Computed values

compound, symmetry, case, functional, work function φ [eV]
Sc4SbS3, P6_3/mmc, "(10-12) slab, Sb termination above half a layer of Sc, ScS, half a layer of Sc, Sc and S", DFT-r2SCAN, 3.65
Zr5AgSn3, P6_3/mcm, "(0001) slab, Zr3Sn3 termination above Zr2Ag", DFT-r2SCAN, 4.01
TbRh2Si2, I4/mmm, "(101) slab, Rh termination above Si", DFT-r2SCAN, 4.80
NiHg4, Im-3m, "(211) slab, 2 Hg termination above NiHg2", DFT-r2SCAN, 4.14
WMoFeB2, Imm2, "(001) slab, FeB2 termination above W", DFT-r2SCAN, 4.58
ScPt2In, Fm-3m, "(111) surface, ending in In over Pt", DFT-r2SCAN, 4.23
HfNbGaC, P-3m1, "(0001) slab, Hf termination above C", DFT-r2SCAN, 4.62
DyMn12, I-4m2, "(101) slab, Mn termination above 2 Mn", DFT-r2SCAN, 4.08
Sc2Nb, C2/m, "(100) slab, ScNb termination above Sc", DFT-r2SCAN, 3.89
MgPt5Ge, P4/mmm, "(100) slab, MgPt2 termination above Pt3Ge", DFT-r2SCAN, 4.55
Rh6Sn5B2, P-62m, "(11-20) surface, ending in half a plane of Sn over Sn2B2", DFT-r2SCAN, 4.62
Sr3Zn3Al, C2/m, "(001) slab, SrZn termination above Sr", DFT-r2SCAN, 2.74
La2AuSn2, C2/m, "(010) slab, La2AuSn2 termination above La2AuSn2", DFT-r2SCAN, 3.45
La4GeSb2Se, P2/m, "(10-1) slab, La termination above SbSe", r2SCAN+rVV10, 3.24
Li4Ba, P6_3/mmc, "(10-10) slab, half a layer of Li termination above Li, 4 Li, 2 Li, Ba, 2 Li, Ba, 2 Li, 4 Li, Li, 4 Li and 2 Ba", DFT-r2SCAN, 2.91
ScIr3Si7, R-3c, "(0001) slab, half a layer of Sc termination above 3 Si", DFT-r2SCAN, 4.46
Mn7ZnN2, P4/mmm, "(100) slab, Mn4N2 termination above Mn3Zn", DFT-r2SCAN, 3.86
Nb5S2, I4/mmm, "(001) slab, S termination above Nb", r2SCAN+rVV10, 4.22
Sm5Ir2, C2/c, "(001) slab, half a layer of Sm termination above Sm and SmIr", DFT-r2SCAN, 2.70
Y5PdAl4, P4/mmm, "(100) slab, 5 Y termination above PdAl4", DFT-r2SCAN, 3.37
ScFe2Si2, Pbcm, "(100) slab, Si termination above Fe", DFT-r2SCAN, 5.16
Ti6In2N, P4/mmm, "(101) slab, TiIn termination above Ti2N", DFT-r2SCAN, 3.88
Ti3Cu4, I4/mmm, "(101) slab, Ti termination above Cu and Ti", DFT-r2SCAN, 3.56
Ti3MoN4, Pm-3m, "(310) slab, half a layer of Ti2N2 termination above TiMoN2", DFT-r2SCAN, 3.05
Mg3Ir3Si8, F-43m, "(100) slab, half a layer of Mg termination above 4 Si", DFT-r2SCAN, 4.48
Ag3Sn, I4/mmm, "(101) slab, half a layer of Ag termination above Ag and Sn", DFT-r2SCAN, 4.26
α-Co3Sn2, -, "(100) slab, Sn termination above Co", DFT-r2SCAN, 4.66
Ba2BiCu2S5, C2/m, "(001) slab, Ba termination above CuS", DFT-r2SCAN, 3.79
Rh6GaAl5, Cmmm, "(021) slab, half a layer of Ga termination above Rh", DFT-r2SCAN, 4.55
Mg3RhPd2, P4/mmm, "(100) surface, ending in RhPd2 over 3 Mg", DFT-r2SCAN, 4.36
FeCoAl, P3m1, "(0001) surface, ending in Co over Al", DFT-r2SCAN, 4.60
EuCuP, P6_3/mmc, "(0001) slab, half a layer of Eu termination above CuP", DFT-r2SCAN, 2.50